| Compound | Case | Method | Remark | Result |
|---|---|---|---|---|
| nanosheet of MoS₂ with 5 layers arranged as AbA BcB AbA CaC AcA | stacking sequence read from the bottom up, capital letters denote anions | optB86b-vdW | not checked against measurements | a (fixed at the monolayer value) 3.161 Å; binding energy per pair of adjacent layers 25.26 meV/Å²; potential step ΔV (upper minus lower vacuum) 59.3 mV; 2D electric polarization along the upward surface normal 0.525 pC/m |
| 5-layer stack of BN in Ab Ba Cb Ba Ab stacking | stacking sequence read from the bottom up, capital letters denote anions | rev-vdW-DF2 | not checked against measurements | a (fixed at the monolayer value) 2.509 Å; binding energy per pair of adjacent layers 21.23 meV/Å²; potential step ΔV (upper minus lower vacuum) 0.0 mV; 2D electric polarization along the upward surface normal 0.000 pC/m |
| two-layer H-MoTe₂ slab in parallel orientation shearing from AbA-BcB to AbA-CaC stacking order | strain: +1% biaxial, stacking order: bottom → top, anions: uppercase | optB86b-vdW | not checked against measurements | a (constrained to the lattice constant of an identically strained monolayer) 3.554 Å; change in the electrostatic potential step (top vacuum minus bottom vacuum) 123.8 mV; switchable 2D sheet polarization (half the size of the change in dipole per area normal to the plane) 0.548 pC/m; single-layer 2D elastic constant C11 82.7 N/m; single-layer 2D elastic constant C12 18.8 N/m |